First-principles data

| Formula | System | Theory | Remark | Bader charge of O (ground state) [e] | Bader charge of O (with the core hole, counting its charge) [e] | Adsorbate's gain of Bader electrons with the core hole (which overstates the charge transfer) |
|---|---|---|---|---|---|---|
| pristine C54 TiSi₂(001) | O atom (in Cl2MoO; bonded to Mo, and to Si and Ti of the surface) of reacted MoOCl4 (split into Cl2Mo (on Si and Ti), O (on Si and Ti) and 2 × Cl (on Ti)), adsorbed at a surface density of 0.64 × 10¹⁴ per cm² | r2SCAN on r2SCAN+rVV10 geometries | the thin slab distorts; the surface is metastable, as it has a lower form; other products may be lower | -1.40 | -0.91 | 0.65 |